Computed values

Ra3SrS4 (space group Cmmm) / PET-MAD-S 1.6 (machine-learned potential) / G_Hill: 26.42 GPa / E_Hill: 67.09 GPa / Hill-averaged Poisson ratio: 0.270 / longitudinal sound speed in the polycrystalline material: 3.900 km s⁻¹ / S-wave velocity of the polycrystalline material: 2.190 km s⁻¹ / ΘD (elastic): 224.7 K
Sr6S5Se (space group C2/m) / PET-MAD-S 1.6 (machine-learned potential) / G_Hill: 33.86 GPa / E_Hill: 83.32 GPa / Hill-averaged Poisson ratio: 0.230 / longitudinal sound speed in the polycrystalline material: 5.070 km s⁻¹ / S-wave velocity of the polycrystalline material: 3.001 km s⁻¹ / ΘD (elastic): 325.3 K
B2NP (space group P-4m2) / PET-OMAD-S (machine-learned potential) / G_Hill: 196.7 GPa / E_Hill: 461.2 GPa / elastic stiffness c11: 478.7 GPa / elastic stiffness c12: 66.07 GPa / elastic stiffness c13: 136.7 GPa / elastic stiffness c33: 479.3 GPa
Ba3STe2 (space group P-3m1) / PET-OMat-S (machine-learned potential) / G_Hill: 17.81 GPa / E_Hill: 44.95 GPa / elastic stiffness c11: 52.80 GPa / elastic stiffness c12: 18.07 GPa / elastic stiffness c13: 23.20 GPa / elastic stiffness c33: 48.92 GPa
CdHgZn2TeSe3 (space group Cm) / Stillinger-Weber (force field) / G_Hill: 27.15 GPa / E_Hill: 70.78 GPa / highest phonon frequency at q = 0 for the cell used in the calculation: 303.3 cm-1 / mixing energy relative to CdHgZn2Te4 and CdHgZn2Se4 in the Cm structure: -1.799 meV/atom / Hill-averaged Poisson ratio: 0.303 / longitudinal sound speed in the polycrystalline material: 3.912 km s⁻¹
VMo (space group Fd-3m) / PET-OMAD-S (machine-learned potential) / G_Hill: 56.87 GPa / E_Hill: 156.8 GPa / elastic stiffness c11: 335.4 GPa / elastic stiffness c12: 155.5 GPa / elastic stiffness c44: 41.47 GPa / Hill-averaged Poisson ratio: 0.379
NbWSi (space group Pnma) / PET-OMat-S (machine-learned potential) / G_Hill: 111.2 GPa / E_Hill: 285.1 GPa / Hill-averaged Poisson ratio: 0.282 / longitudinal sound speed in the polycrystalline material: 5.858 km s⁻¹ / S-wave velocity of the polycrystalline material: 3.225 km s⁻¹ / ΘD (elastic): 426.6 K
In2GaAl2N5 (space group Imm2) / PET-MAD-S 1.6+D3(BJ) (machine-learned potential) / G_Hill: 92.08 GPa / E_Hill: 236.2 GPa / Hill-averaged Poisson ratio: 0.282 / empirically estimated Vickers hardness: 13.90 GPa / longitudinal sound speed in the polycrystalline material: 7.314 km s⁻¹ / S-wave velocity of the polycrystalline material: 4.027 km s⁻¹